Within r²SCAN+rVV10, TaSiI$_4$Cl$_4$ in Pm, #6 is found to have a mean atomic volume of 35 Å³/atom.

MgMnVTe3 in #188 was studied in r²SCAN, where its highest magnetic moment on any atom equals 4.43 μ_B, its volume magnetization μ$_{0M}$ equals 0.00 T and its energy of the lowest non-ferromagnetic order relative to the ferromagnetic state equals -91 meV per magnetic atom.